Computed values

formula, space group, system, functional, remark, result
GdB3C3, "R3m, #160", -, PET-OMat-S (machine-learned potential), without LO-TO splitting, highest optical phonon frequency at Γ 1074 cm^-1
Cu2In2Se3S, "C2, #5", +0.8% [010] uniaxial strain, WC, -, average volume per atom 24 Å³/atom